Calculations on α-iron with PBEsol yield a DOS within ~0.2 eV of EF of 0.948 states/eV per atom, a ⟨vF⟩ of 4.143 10⁵ m/s, a spin polarization near EF of 45.17 %, an arithmetic mean of the Voigt and Reuss shear moduli of 103.1 GPa, a Young's modulus (Voigt–Reuss–Hill average) of 268.8 GPa and a C11 of 330.1 GPa. In experiments on it, the shear modulus is 81.4 GPa (polycrystal, 293 K, soft), the Young's modulus is 206 GPa (ferrite) and the C11 is 237 GPa (α, single crystal).

Calculations on FeRhPtAl (space group Pmmm) (at 4.5 gigapascals) with LDA yield a DOS within ~0.2 eV of EF of 1.041 states/eV per atom, a ⟨vF⟩ of 2.529 10⁵ m/s, a spin polarization near EF of -62.97 % and a maximum atom-resolved spin moment of 2.852 μB.

With PBEsol, we obtain for NbTi₃C₄ (space group Pmmm) ((001) biaxial strain, ε = -2.4%) (remark: doubtful: the k-mesh, or the interpolation on it, may be too coarse) a DOS within ~0.2 eV of EF of 0.244 states/eV per atom.

With PBEsol, we obtain for boron arsenide (space group Fm3̄m) a DOS within ~0.2 eV of EF of 0.397 states/eV per atom and a ⟨vF⟩ of 12.22 10⁵ m/s.

With PBEsol, we obtain for Zr₂TaNbN₄ (space group Pmm2) a DOS within ~0.2 eV of EF of 0.321 states/eV per atom.

Calculations on PtCu2Al3 (space group P4/mmm) (+3.38% shear strain between [001] and [100]) with PBE yield a DOS within ~0.2 eV of EF of 0.263 states/eV per atom.

With PBEsol, we obtain for tetragonal perovskite CsAgF₃ ((001) biaxial strain, ε = +1.5%) a DOS within ~0.2 eV of EF of 0.216 states/eV per atom.

With PBEsol, we obtain for alpha-ZrCr₂ a DOS within ~0.2 eV of EF of 0.655 states/eV per atom.

With LDA, we obtain for ZnAl (space group R3̄m) a DOS within ~0.2 eV of EF of 0.294 states/eV per atom and a ⟨vF⟩ of 14.54 10⁵ m/s.

Calculations on C15 TiCo₂ (space group Fd3̄m) with r2SCAN (remark: doubtful) yield a DOS within ~0.2 eV of EF of 0.837 states/eV per atom, a spin polarization near EF of -27.04 % and a maximum atom-resolved spin moment of 1.460 μB.

Calculations on ReFeAs (space group P6̄2m) (at 10 gigapascals) with r2SCAN yield a DOS within ~0.2 eV of EF of 0.523 states/eV per atom, a spin polarization near EF of -15.66 % and a maximum atom-resolved spin moment of 1.231 μB.

With PBE, we obtain for HfMoSeTe₃ (space group P3m1) ((0001) biaxial strain, ε = +1%) a DOS within ~0.2 eV of EF of 0.248 states/eV per atom.

With rev-vdW-DF2, we obtain for MnP-type FeP (space group Pnma) (+2% biaxial strain in the (001) plane) (remark: not the ground state) a DOS within ~0.2 eV of EF of 0.521 states/eV per atom, a spin polarization near EF of -50.17 % and a maximum atom-resolved spin moment of 0.419 μB. Measurements on unstrained FeP (MnP type, Pnma) find an ordered moment of 0.41 μB (for Fe, double helix).

With PBE, we obtain for Zr₂MoN₃ (space group P3̄m1) a DOS within ~0.2 eV of EF of 0.523 states/eV per atom.

Calculations on NbBSi2 (space group R3m) with PBE yield a DOS within ~0.2 eV of EF of 0.417 states/eV per atom and a ⟨vF⟩ of 5.284 10⁵ m/s.

With revPBE, we obtain for cubic double perovskite Ba₂CaOsO₆ (biaxially strained by +2.25% in the (111) plane, cell otherwise fixed) a DOS within ~0.2 eV of EF of 0.468 states/eV per atom, a spin polarization near EF of 91.87 %, a maximum atom-resolved spin moment of 0.855 μB, a strain-induced change in total energy of 10.43 meV atom⁻¹ and an average in-plane stress (σxx + σyy)/2 (tensile > 0) of 4.519 GPa.

Calculations on ordered Ga₂S₁.₅Se₁.₅ (space group P2/m) with revPBE+D3(BJ) (remark: doubtful) yield a DOS within ~0.2 eV of EF of 0.158 states/eV per atom.

Calculations on NiFe (space group R-3m) with PBEsol yield a DOS within ~0.2 eV of EF of 0.894 states/eV per atom, a ⟨vF⟩ of 3.536 10⁵ m/s, a spin polarization near EF of -48.02 % and a maximum atom-resolved spin moment of 2.431 μB. Measurements on Fe0.5Ni0.5 (alloy, Fm-3m) find an ordered moment of 2.54 μB (single crystal, for Fe, 300 K, disordered, neutron scattering).

With PBE, we obtain for W₅Mo₂ (space group I4/mmm) (biaxially strained by +2.4% in the (001) plane, cell otherwise fixed) a DOS within ~0.2 eV of EF of 0.531 states/eV per atom, a strain-induced change in total energy of 36.65 meV atom⁻¹ and an average in-plane stress (σxx + σyy)/2 (tensile > 0) of 14.66 GPa.

With LDA, we obtain for SnCdO₂ (space group P4/nmm) a DOS within ~0.2 eV of EF of 0.199 states/eV per atom.

With PBEsol, we obtain for TiPt₄Al (space group F4̄3m) a DOS within ~0.2 eV of EF of 0.729 states/eV per atom.

Calculations on AuAg₄In₃ (space group P6̄m2) with PBE+SOC (remark: doubtful) yield a DOS within ~0.2 eV of EF of 0.346 states/eV per atom.

With PBEsol, we obtain for silver bismuthate (space group R3̄) ((0001) biaxial strain, ε = -1.6%) (remark: doubtful) a DOS within ~0.2 eV of EF of 0.223 states/eV per atom.

Calculations on CoNiGe₂ (space group Pmn2₁) (under +2.25% shear between [001] and [010]) with r2SCAN yield a DOS within ~0.2 eV of EF of 0.322 states/eV per atom, a strain-induced change in total energy of 2.715 meV atom⁻¹ and a shear stress τ of 2.952 GPa.